{"formula": "4H-SiC", "case": "substitutional Cr on the Si site, 4H phase, Si h-site, charge q = 0, 2 unpaired spins, defect density 1e20 cm⁻³, isotropic average", "xc": "HSE06 (partly with r2SCAN force constants) + T-matrix and Boltzmann transport", "remark": "the same calculation in r2SCAN missed its lab check; leaves out scattering by the defect's spin or reorientation; from a small supercell, whose images affect the defect strongly", "lattice thermal conductivity κL at 300 K in the mass-only approximation for defect scattering [W/m-K]": 324, "lattice thermal conductivity κL at 300 K including only the force-constant perturbation of the defect [W/m-K]": 359}